Calculated properties

## Bi$_2$CaO$_6$Sc (R3, No. 146)
DFT-r2SCAN results
band gap pressure coefficient: 16.5 meV/GPa
theoretical derivative of the band gap with respect to ln V: -1.80 eV
theoretical derivative of the smallest direct gap with respect to ln V: -0.26 eV
slope of ln(magnetic moment) vs. ln(volume): 0.15
incompressibility K: 109 GPa

## Mg$_2$MnO$_6$Te (R3, No. 146)
r2SCAN+U results
band gap pressure coefficient: 0.3 meV/GPa
theoretical derivative of the band gap with respect to ln V: -0.04 eV
theoretical derivative of the smallest direct gap with respect to ln V: -0.04 eV
slope of ln(magnetic moment) vs. ln(volume): 0.04
incompressibility K: 149 GPa

## (CH$_6$N$_3$)(BF$_4$) (R3m, No. 160)
r2SCAN+rVV10 results
band gap pressure coefficient: -49.7 meV/GPa
theoretical derivative of the band gap with respect to ln V: 0.83 eV
theoretical derivative of the smallest direct gap with respect to ln V: 0.54 eV
incompressibility K: 16.7 GPa

## Cs$_2$F$_6$GaLi (P-3m1, No. 164)
DFT-r2SCAN results
band gap pressure coefficient: 171 meV/GPa
theoretical derivative of the band gap with respect to ln V: -4.90 eV
theoretical derivative of the smallest direct gap with respect to ln V: -4.96 eV
incompressibility K: 28.7 GPa